Rh(CH2CHCH2)(CO)2* → Rh(CO)2* + CH2CHCH2* on Rh(111) with 2.0 CH2CHCH2/nm² preadsorbed, 1.01 nm² cell by r2SCAN+rVV10//rev-vdW-DF2 (remark: the same calculation in rev-vdW-DF2 missed its lab check on clean surfaces' barriers; the layer rearranges into a higher form than its reference, and a lower one may exist; DFT didn't follow the whole path; the slab's lower magnetic state isn't used) → intrinsic activation energy of the surface step, from the adsorbed reactant 0.98 eV, apparent activation energy relative to the gas-phase reactant -2.73 eV, coverage-induced shift of the transition-state energy from its clean-surface value, both relative to the gas phase 0.55 eV